Calculated properties

| formula | space group | functional | result |
|---|---|---|---|
| ZnCdSeS | P3m1, No. 156 | DFT (r2SCAN) | mean Bader atomic volume of cadmium 20.7 Å³; mean Bader atomic volume of zinc 14.6 Å³; mean Bader atomic volume of selenium 31.0 Å³; mean Bader atomic volume of sulfur 29.5 Å³ |
| Rh₁₂YB₆ | R3̄m, No. 166 | DFT (r2SCAN) | mean Bader atomic volume of yttrium 16.2 Å³; mean Bader atomic volume of rhodium 14.7 Å³; mean Bader atomic volume of boron 7.4 Å³ |
| KCmSiSe₄ | P2₁, No. 4 | r2SCAN+rVV10 | mean Bader atomic volume of potassium 22.0 Å³; average QTAIM atomic volume of Cm 20.6 Å³; mean Bader atomic volume of silicon 7.7 Å³; mean Bader atomic volume of selenium 36.3 Å³ |
| YB | R3̄m, No. 166 | r2SCAN+rVV10 | mean Bader atomic volume of yttrium 20.4 Å³; mean Bader atomic volume of boron 13.8 Å³ |
| UMn₂CeO₈ | I4̄, No. 82 | r2SCAN+U | mean Bader atomic volume of cerium 14.7 Å³; mean Bader atomic volume of manganese 9.3 Å³; mean Bader atomic volume of uranium 13.4 Å³; mean Bader atomic volume of oxygen 12.5 Å³ |
| RhZnAgF₆ | P3̄1c, No. 163 | DFT (r2SCAN) | mean Bader atomic volume of silver 20.0 Å³; mean Bader atomic volume of zinc 8.8 Å³; mean Bader atomic volume of rhodium 12.2 Å³; mean Bader atomic volume of fluorine 14.1 Å³ |
| BeAg₂Cl₄ | I4̄2m, No. 121 | r2SCAN+rVV10 | mean Bader atomic volume of silver 19.4 Å³; mean Bader atomic volume of beryllium 1.8 Å³; mean Bader atomic volume of chlorine 26.0 Å³ |
| MgAg₅SbO₆ | P3̄1c, No. 163 | DFT (r2SCAN) | mean Bader atomic volume of silver 16.9 Å³; mean Bader atomic volume of magnesium 4.9 Å³; mean Bader atomic volume of antimony 9.3 Å³; mean Bader atomic volume of oxygen 12.5 Å³ |
| Mo₈TaTi₃ | Immm, No. 71 | DFT (r2SCAN) | mean Bader atomic volume of titanium 10.4 Å³; mean Bader atomic volume of tantalum 16.4 Å³; mean Bader atomic volume of molybdenum 17.8 Å³ |
| La₃SeS₃ | R3̄, No. 148 | r2SCAN+rVV10 | mean Bader atomic volume of lanthanum 22.2 Å³; mean Bader atomic volume of selenium 31.2 Å³; mean Bader atomic volume of sulfur 31.5 Å³ |
| Pt₅Rh₅Fe₂ | C2/m, No. 12 | DFT (r2SCAN) | mean Bader atomic volume of iron 9.6 Å³; mean Bader atomic volume of rhodium 14.0 Å³; mean Bader atomic volume of platinum 16.3 Å³ |
| BaCr2PaO8 | P-1 | r2SCAN+U | mean Bader atomic volume of barium 25.4 Å³; mean Bader atomic volume of chromium 8.3 Å³; mean Bader atomic volume of protactinium 16.4 Å³; mean Bader atomic volume of oxygen 18.1 Å³ |
| Tl2U3MoO12 | C2/m | r2SCAN+U | mean Bader atomic volume of thallium 36.3 Å³; mean Bader atomic volume of uranium 14.4 Å³; mean Bader atomic volume of molybdenum 10.5 Å³; mean Bader atomic volume of oxygen 16.1 Å³ |
| Rh₂HfSr | P4/mmm, No. 123 | DFT (r2SCAN) | mean Bader atomic volume of strontium 17.8 Å³; mean Bader atomic volume of hafnium 13.1 Å³; mean Bader atomic volume of rhodium 24.4 Å³ |
| CrAgGeSe₃ | Cmcm, No. 63 | DFT (r2SCAN) | mean Bader atomic volume of silver 22.2 Å³; mean Bader atomic volume of chromium 10.9 Å³; mean Bader atomic volume of germanium 18.0 Å³; mean Bader atomic volume of selenium 26.9 Å³ |
| PtNi₃N | Pm3̄m, No. 221 | DFT (r2SCAN) | mean Bader atomic volume of nickel 9.2 Å³; mean Bader atomic volume of platinum 18.4 Å³; mean Bader atomic volume of nitrogen 7.6 Å³ |
| α-AgI₃O₈ | - | DFT (r2SCAN) | mean Bader atomic volume of silver 20.3 Å³; mean Bader atomic volume of iodine 16.3 Å³; mean Bader atomic volume of oxygen 15.7 Å³ |
| IrBaO₅ | P1̄, No. 2 | DFT (r2SCAN) | mean Bader atomic volume of barium 22.5 Å³; mean Bader atomic volume of iridium 9.7 Å³; mean Bader atomic volume of oxygen 12.9 Å³ |
| K2TeCl6 | P21/c | r2SCAN+rVV10 | mean Bader atomic volume of potassium 21.4 Å³; mean Bader atomic volume of tellurium 16.9 Å³; mean Bader atomic volume of chlorine 32.6 Å³ |
| C10H10AuClN2S2 | C2/c | r2SCAN+rVV10 | mean Bader atomic volume of nitrogen 13.2 Å³; mean Bader atomic volume of hydrogen 5.5 Å³; mean Bader atomic volume of gold 30.5 Å³; mean Bader atomic volume of carbon 10.3 Å³; mean Bader atomic volume of sulfur 27.9 Å³; mean Bader atomic volume of chlorine 36.4 Å³ |
| GaPtV₂ | P4/mmm, No. 123 | DFT (r2SCAN) | mean Bader atomic volume of vanadium 11.0 Å³; mean Bader atomic volume of platinum 21.4 Å³; mean Bader atomic volume of gallium 13.9 Å³ |
| Pu₂UIn₃Te₆ | C2/m, No. 12 | r2SCAN+rVV10 | mean Bader atomic volume of indium 30.1 Å³; mean Bader atomic volume of uranium 24.4 Å³; mean Bader atomic volume of plutonium 23.7 Å³; mean Bader atomic volume of tellurium 42.4 Å³ |
| TiS | I4₁md, No. 109 | DFT (r2SCAN) | mean Bader atomic volume of titanium 10.6 Å³; mean Bader atomic volume of sulfur 19.0 Å³ |
| IrRu₂V₅ | I4/mmm, No. 139 | DFT (r2SCAN) | mean Bader atomic volume of vanadium 10.0 Å³; mean Bader atomic volume of ruthenium 17.8 Å³; mean Bader atomic volume of iridium 21.3 Å³ |